First-principles data

Compound  Case  Functional  Remark  Result
Ag at the Mo(110)/TiN(001) coincidence interface  minimum-energy site, areal solute density 1/0.84 nm⁻², commensurate 12:10 surface cells, θ = 26.2°, ε(TiN) = -1.9%, -4.1%  r2SCAN  an idealized interface, with no sites tried inside the TiN  shortest Ag-N distance from the solute 2.27 Å; shortest Ag-Mo distance from the solute 2.68 Å; shortest Ag-Ti distance from the solute 2.83 Å; Bader charge of the Ag solute -0.49 e; Voronoi volume of the Ag solute 18.0 Å³
interfacial Ag at coincident Ru(0001)/TaN(0001) (WC type, N-terminated)  minimum-energy site, areal solute density 1/1.01 nm⁻², commensurate 16:13 surface cells, θ = 13.9°, ε(TaN) = 2.2%, 2.2%  r2SCAN  an idealized interface, with no sites tried inside the TaN  shortest Ag-N distance from the solute 2.27 Å; shortest Ag-Ru distance from the solute 2.70 Å; shortest Ag-Ta distance from the solute 2.94 Å; Bader charge of the Ag solute 0.17 e; Voronoi volume of the Ag solute 13.6 Å³